DFT results

Calculations on Hf2TeSeS8 [P-1] with optB88-vdW (remark: doubtful: it includes the strain energy of another functional's geometry) yield an enthalpy of mixing ΔH$_{mix}$ from the C2/m end members HfTeS$_{4}$ and HfSeS$_{4}$ of 4.167 meV atom⁻¹.